Calculated properties

formula	space group	system	functional	remark	EA [eV]
(100)-oriented orthorhombic CaLaFe<sub>2</sub>O<sub>6</sub> surface	Pmn2<sub>1</sub>	CaLaO<sub>2</sub> termination above 2 O, from the bulk band edges	r²SCAN	-	2.8
Mg2SnSiP4	I-4	(101) surface, ending in half a plane of P over Mg, from the bulk band edges	r²SCAN	-	3.3
(001)-oriented monoclinic ScGa<sub>7</sub>N<sub>8</sub> surface	Cm	ScGaN<sub>2</sub> termination above Ga<sub>2</sub>N<sub>2</sub>, from the bulk band edges	r²SCAN	-	1.8
(110)-oriented tetragonal Ba<sub>2</sub>TiGe<sub>2</sub>O<sub>8</sub> surface	P4bm	half a plane of O termination above Ti<sub>2</sub>O<sub>2</sub>, from the bulk band edges	HSE	-	3.0
gadolinium manganese aluminum sulfide (Gd3MnAlS7)	P6_3	(12-30) facet, 2 S termination above S, from the bulk band edges	HSE	-	3.8
(111)-oriented cubic Cs<sub>2</sub>B<sub>12</sub>H<sub>12</sub> surface	Fm-3	3 H termination above Cs, from the bulk band edges	HSE	-	0.8
(11-20)-oriented trigonal Na<sub>2</sub>TiF<sub>6</sub> surface	P321	Na termination above Na<sub>2</sub>F<sub>4</sub>, from the bulk band edges	HSE	-	2.4
Ba2(NO3)(OH)3	P-62m	(20-21) surface, ending in half a plane of OH over O, from the bulk band edges	r²SCAN	-	2.5
(100)-oriented monoclinic CaCuP<sub>2</sub>O<sub>7</sub> surface	P2<sub>1</sub>/c	Ca termination above O, from the bulk band edges	r²SCAN	-	3.7
(103)-oriented tetragonal La<sub>2</sub>MgO<sub>4</sub> surface	I4/mmm	half a plane of O termination above O and La, from the bulk band edges	r²SCAN	-	2.8
(001)-oriented double perovskite Ca<sub>3</sub>TeO<sub>6</sub> surface	-	O termination above O and CaTe, from the bulk band edges	HSE	-	1.6
InAl7N8	Cm	(001) surface, ending in Al2N over N, from the bulk band edges	HSE	-	2.2
(10-11)-oriented trigonal Ag<sub>2</sub>GaAlO<sub>4</sub> surface	P-3m1	half a plane of Ga termination above O, from the bulk band edges	r²SCAN	-	3.6
(001)-oriented tetragonal ZnGa<sub>2</sub>SiAs<sub>4</sub> surface	I-42m	half a plane of Ga termination above 2 As, from the bulk band edges	r²SCAN	-	3.5
(010)-oriented orthorhombic CsTmZnTe<sub>3</sub> surface	Cmcm	Cs termination above 2 Te, from the bulk band edges	HSE	4f levels left out	0.9
(010)-oriented wolframite-type MnMoO<sub>4</sub> surface	P2/c	2 O termination above Mn, from the bulk band edges	r2SCAN+U	-	4.2